DFT results

When a neutral Bi interstitial in CuBiSCl2 (space group Cmcm) (30-atom cell) is calculated with r²SCAN+rVV10 (remark: doubtful), the total spin moment m<sub>s</sub> of the cell is 0.276 μ_B and the maximum spin magnetic moment on a single atom is 0.110 μ_B. We ran PBE on a Vac<sub>Li</sub><sup>0</sup> center in MnPd<sub>2</sub>Li (space group #225) (supercell size: 32 atoms) (remark: doubtful) and found that its total spin moment m<sub>s</sub> of the cell is 35.71 μ_B. When an Ag<sub>Cd</sub> center (site 2 of 2) in CdHgZnS<sub>3</sub> (space group #156) (with 16.7% silver) is calculated with PBEsol (remark: doubtful), the total spin moment m<sub>s</sub> of the cell is 0.001 μ_B and the maximum spin magnetic moment on a single atom is 0.000 μ_B. We ran PBE on a Vac<sub>N</sub><sup>0</sup> center (site 3 of 4) in GeSi<sub>2</sub>N<sub>4</sub> (space group #11) (supercell size: 28 atoms) (remark: doubtful) and found that its total spin moment m<sub>s</sub> of the cell is 0.498 μ_B and its maximum spin magnetic moment on a single atom is 0.072 μ_B. When a Re<sub>Nb</sub> center in sulvanite copper niobium selenide (space group #215) (on 1 of 4 sublattice sites) is calculated with PBEsol, the total spin moment m<sub>s</sub> of the cell is 2 μ_B and the maximum spin magnetic moment on a single atom is 0.978 μ_B. When a Vac<sub>Mg</sub><sup>0</sup> center (site 2 of 2) in CdMg<sub>2</sub>ZnO<sub>4</sub> (space group #6) (supercell size: 32 atoms) is calculated with r2SCAN, the total spin moment m<sub>s</sub> of the cell is 2 μ_B and the maximum spin magnetic moment on a single atom is 0.417 μ_B. We ran r²SCAN+D3(BJ) on a Se<sub>Sb</sub> center in Al<sub>4</sub>SbAs<sub>3</sub> (space group #215) (on 1 of 4 sublattice sites) (remark: doubtful) and found that its total spin moment m<sub>s</sub> of the cell is 0.002 μ_B and its maximum spin magnetic moment on a single atom is 0.000 μ_B. When an In<sub>Ga</sub> center in a sheet of NiGa<sub>2</sub>S<sub>4</sub> (nickel gallium sulfide) (on 1 of 8 sublattice sites) is calculated with PBE (remark: not the ground state), the total spin moment m<sub>s</sub> of the cell is 8 μ_B and the maximum spin magnetic moment on a single atom is 1.298 μ_B.